PBEsol predicts that N substituting for S (site 2 of 3) in Pb2Cd6S3Se5 (Cm) (1 out of 6) has a lattice parameter a of 28.73 Å, a b lattice parameter of 4.255 Å, a unit cell dimension c of 7.474 Å, an average distance from the dopant site to its 4 nearest neighbors of 2.171 Å and a relative variation of the volume per atom of -3.970 %.